{"formula": "monoclinic CuS2Cl", "sg": "P2_1/c, No. 14", "xc": "r²SCAN+rVV10 shifted to the HSE06 gap", "n∞": 2.67, "optical dielectric constant": 7.14, "optical constant n at 589 nm": 3.65, "optical birefringence (λ → ∞)": 0.760, "birefringence (λ = 589 nm)": 2.019, "E_onset (direct absorption, α = 1/μm) [eV]": 1.90}
{"formula": "monoclinic SiP4H8", "sg": "P2_1/c, No. 14", "xc": "r²SCAN+rVV10 shifted to the HSE06 gap", "n∞": 1.98, "optical dielectric constant": 3.94, "optical constant n at 589 nm": 2.05, "optical birefringence (λ → ∞)": 0.045, "birefringence (λ = 589 nm)": 0.056, "Abbe number": 21}